Simulation summary

Bi2AuTl (P4/mmm) | DFT (PBE) (remark: doubtful) | average Fermi velocity: 7.354 10⁵ m/s
CsCl-type PdCa (Pm-3m) | RPBE (remark: doubtful) | average Fermi velocity: 6.700 10⁵ m/s
PbSb (P4/mmm) | DFT (PBE) (remark: doubtful) | average Fermi velocity: 10.83 10⁵ m/s
RuSi (ruthenium monosilicide) (P63/mmc), NiAs-type input structure | SCAN (remark: doubtful) | average Fermi velocity: 2.351 10⁵ m/s
SnCuAg2 (P3m1) | WC (remark: doubtful) | average Fermi velocity: 9.673 10⁵ m/s
Nb2CN (P3m1) | r2SCAN meta-GGA (remark: doubtful) | average Fermi velocity: 3.436 10⁵ m/s
ZrN (zirconium mononitride) (P63/mmc) | DFT (PBEsol) (remark: doubtful) | average Fermi velocity: 4.636 10⁵ m/s
B2 CoFe (Pm-3m) | r2SCAN meta-GGA (remark: doubtful) | average Fermi velocity: 7.766 10⁵ m/s